First-principles data

formula & space group & functional & result \\
\hline
CmSb₅O₁₂ & R3̄m & r2SCAN & total magnetization 7 μB per formula unit; magnetisation μ0M 0.33 T \\
La₄CmN₅ & I4 & r2SCAN & total magnetization 0.00 μB per formula unit \\
Rb₃CmO₄ & P2/c & r2SCAN & total magnetization 5 μB per formula unit; magnetisation μ0M 0.36 T \\
Li₃CmSb₂ & P3̄m1 & r2SCAN & total magnetization 7 μB per formula unit; magnetisation μ0M 0.62 T; spin polarization at the Fermi level 100 % \\
BaPdCm2O5 & P4/mbm & r2SCAN & total magnetization 0.00 μB per formula unit \\
Ba₂CmMoO₆ & P1̄ & r²SCAN+U & total magnetization 0.00 μB per formula unit \\
SrGaCmO₄ & I4mm & r2SCAN & total magnetization 0.00 μB per formula unit \\
Ba3InCmS6 & R-3c & r²SCAN+rVV10 & total magnetization 0.00 μB per formula unit \\
BaCuFeCmO₅ & P4mm & r²SCAN+U & total magnetization 0.00 μB per formula unit \\
CsCmGeS4 & P212121 & r²SCAN+rVV10 & total magnetization 0.00 μB per formula unit \\
TlCm3O6 & Cmc21 & r2SCAN & total magnetization 0.00 μB per formula unit \\
CmPO₄ & P2₁/c & r2SCAN & total magnetization 0.00 μB per formula unit \\
LaCmZr2O7 & Imma & r2SCAN & total magnetization 0.00 μB per formula unit \\
PdCm₂O₄ & Cmce & r2SCAN & total magnetization 0.00 μB per formula unit \\
RbCmSiS₄ & Pnma & r²SCAN+rVV10 & total magnetization 0.00 μB per formula unit \\
CmO₂ & Fm3̄m & r2SCAN & total magnetization 6 μB per formula unit; magnetisation μ0M 1.76 T; spin polarization at the Fermi level 100 % \\
Bi2CmO4Cl & P4/mmm & r2SCAN & total magnetization 0.00 μB per formula unit \\
LuCmTe₃ & Cmcm & r²SCAN+rVV10 & total magnetization 0.00 μB per formula unit \\
MnCmO3 & Pnma & r²SCAN+U & total magnetization 3 μB per formula unit; magnetisation μ0M 0.58 T \\
Cm(OH)₂Cl & P2₁/m & r2SCAN & total magnetization 0.00 μB per formula unit \\
BiCm₃Ru₄O₁₄ & C2 & r2SCAN & total magnetization 0.00 μB per formula unit \\
Cm(H₂PO₂)₃·H₂O & P1̄ & r²SCAN+rVV10 & total magnetization 7 μB per formula unit; magnetisation μ0M 0.39 T \\
Fe3Cm(BO3)4 & R32 & r²SCAN+U & total magnetization 0.00 μB per formula unit \\
CaCm2Te4 & P2/m & r²SCAN+rVV10 & total magnetization 0.00 μB per formula unit \\